| Crystal | Space group | Case | Theory | Remark | Result |
|---|---|---|---|---|---|
| orthorhombic Ni3CoSi8 | No. 47 | - | BLYP | doubtful | N(E) within ~0.4 eV of E_F 0.192 states/eV per atom |
| rhombohedral GaInNAs (11-20) | No. 160 | 5.7 Å film | LDA | - | specific surface energy 0.92 J m⁻² |
| trigonal W2S3Se | No. 156 | Cl_Se, 1 in 4 | LDA | doubtful: it includes the strain energy of another functional's geometry | energy of substitution 0.66 eV |
| LaMg4Si3 | P4/mmm | neutral Si vacancy (9-fold site), 32-atom cell | PBEsol | - | displacement d_max of the most displaced host atom 0.328 Å |